Computed values

Formula & Case & Functional & Remark & Initial-state O 1s binding-energy shift (relative to its element's mean in the defect-free film) [eV] & Initial-state O 1s binding-energy shift (relative to the same atom without the defect) [eV] \\
\hline
low-density amorphous InGaZnO$_{4}$ (5.53 g/cm³) & O atom (bonded to 2 In and 2 Zn; 3.78 Å from the defect) at interstitial H (charge +1; as a hydroxyl; nearest metals Ga at 2.3 Å, In at 2.8 Å, In at 2.9 Å, In at 3.2 Å and In at 3.3 Å) & DFT (r2SCAN) & not checked against measurements; a learned potential made the glass; without the cell's charged background, about 0.2 eV higher per unit of positive charge; with the core hole its sign may differ & -0.21 & 0.14 \\